First-principles data

When monoclinic Ba$_{5}$GeBr$_{5}$ (0 0 1) [C2/m] is calculated with r²SCAN, the surface formation energy is 0.22 J m-2.
When tetragonal CoNiPt$_{2}$ [P4/mmm] is calculated with GGA-PBEsol, the mean spin polarisation of the phonon-limited current is 73 %, the maximum spin polarization of the phonon-limited current over all directions is 79 %, the magnitude of the average transport spin polarization (electron–phonon scattering only) is 73 % and the phonon-limited electrical resistivity at 300 K in the lowest-resistivity direction is 3.89 μΩ-cm.
When orthorhombic HfNiAu [Pnma] is calculated with r²SCAN, the formation energy is -0.48 eV per atom.
We ran HSE06, of the electrons alone, at long wavelengths on LaLuO3 [Pnma] and found that its birefringence δ is 0.051 and its real part of the refractive index is 2.016.
We ran r²SCAN on tetragonal KBaBi$_{2}$O$_{6}$ [I-42m] and found that its crystallographic density D$_{x}$ is 7.37 g/cc, its signed distance to the hull of all other phases (positive above) is -4 meV per atom, its cohesive energy is 4.11 eV per atom and its Fermi-level density of states is 0.07 per eV per atom.
We ran r²SCAN on CsTlCaO3 [C2/c] (temperature: 300) and found that its highest principal lattice thermal conductivity (LTC) at 300 K from an r2SCAN phonon BTE calculation is 3.87 W/(m K), its directionally averaged lattice thermal conductivity κ$_{l}$ at 300 K for a monoisotopic composition (Peierls–Boltzmann equation, r2SCAN) is 3.55 W/(m K), its four-phonon scattering rate of heat-carrying phonons normalized to their total rate at 300 K (Boltzmann equation, r2SCAN functional) is 12.8 %, its phonon MFP at 50% of cumulative κ$_{L}$ at 300 K from the Boltzmann transport equation with r2SCAN is 27.3 nm, its κ$_{L}$ along a at 300 K (BTE, r2SCAN) is 3.43 W/(m K) and its κ$_{lat}$,b (300 K, BTE, r2SCAN) is 3.38 W/(m K).
We ran r²SCAN on tetragonal Ba$_{3}$Ti$_{2}$O$_{7}$ [I4/mmm] and found that its crystallographic density D$_{x}$ is 6.01 g/cc, its signed distance to the hull of all other phases (positive above) is 8 meV per atom and its cohesive energy is 6.26 eV per atom.
We ran r²SCAN, with independent particles on tetragonal MnRh$_{4}$In$_{3}$ [P4/mmm] and found that its film extinction coefficient at 193 nm is 1.51, its 193 nm refractive index (RI) of the film is 1.99 and its thickness for OD 3 at 193 nm is 70 nm.
When hexagonal CsAlF$_{4}$ (caesium tetrafluoroaluminate) [P-62m] is calculated with r²SCAN, the highest principal lattice thermal conductivity (LTC) at 300 K from an r2SCAN phonon BTE calculation is 4.21 W/(m K).
We ran GGA-PBEsol on tetragonal Hf$_{2}$Pd$_{2}$In [P4/mbm] and found that its bulk modulus B$_{0}$ is 150 GPa.
We ran r²SCAN on orthorhombic SiNCl [Pca2$_{1}$] and found that its ε$_{∞}$ is 2.93, its lowest zone-center optical phonon frequency is 83 cm^-1, its maximum zone-center phonon frequency with LO-TO splitting is 1045 cm^-1 and its average polar-mode frequency ⟨ω⟩ is 264 cm^-1.
We ran r²SCAN on orthorhombic Ti$_{3}$Co$_{3}$Al [Cmcm] and found that its volume is 13.6 Å3/atom.
Experimentally, MnB (Pnma) has a resistivity of 57 μΩ cm (293 K). We ran phonons alone in PBEsol, with the spins held in order, at 300 K on CrB-type manganese monoboride and found that its electronic mean free path ℓ (300 K, phonon scattering only) is 5.2 nm and its ρ$_{ph}$(300 K) is 19.07 μΩ-cm.
We ran r²SCAN on Al2Sn2S5 [Pna21] and found that its volume is 24.2 Å3/atom.
Measurements on MgTe (P63mc) find a static permittivity of 6.1 (β, wurtzite). When wurtzite MgTe [P63mc] is calculated with HSEsol, the static k value is 7.4.
When double perovskite Ba$_{2}$MnReO$_{6}$ is calculated with r²SCAN, the crystallographic density D$_{x}$ is 7.47 g/cc, the signed distance to the hull of all other phases (positive above) is -11 meV per atom, the cohesive energy is 5.70 eV per atom and the Fermi-level density of states is 0.31 per eV per atom.